Q: What does r²SCAN+rVV10 give for PdSe2Br6 (P-1)?
A: The highest phonon frequency ω_max is 285 1/cm, the highest zone-center longitudinal optical phonon frequency is 282 1/cm, the average phonon frequency ⟨ω⟩ is 120 1/cm, the T_D derived from the average phonon frequency is 230 K, the maximum phonon gap width Δω_max is 38 1/cm and the ZPVE is 22.3 meV atom⁻¹.

Q: What does r²SCAN give for Gd5Y3O12 (I212121)?
A: The highest phonon frequency ω_max is 591 1/cm, the highest zone-center longitudinal optical phonon frequency is 584 1/cm, the average phonon frequency ⟨ω⟩ is 299 1/cm, the T_D derived from the average phonon frequency is 574 K, the maximum phonon gap width Δω_max is 39 1/cm and the ZPVE is 55.7 meV atom⁻¹.

Task: estimate the r²SCAN result for TlLu(CO3)2 (C2/c).
Answer: highest phonon frequency ω_max 1581 1/cm, highest zone-center longitudinal optical phonon frequency 1581 1/cm, average phonon frequency ⟨ω⟩ 513 1/cm, T_D derived from the average phonon frequency 983 K, maximum phonon gap width Δω_max 297 1/cm and ZPVE 95.3 meV atom⁻¹

Task: estimate the r²SCAN+rVV10 result for Pb2Te3 (C2/c).
Answer: highest phonon frequency ω_max 165 1/cm, average phonon frequency ⟨ω⟩ 71 1/cm, T_D derived from the average phonon frequency 137 K, maximum phonon gap width Δω_max 42 1/cm, ZPVE 13.2 meV atom⁻¹ and c_V(298 K) 0.155 J g⁻¹ K⁻¹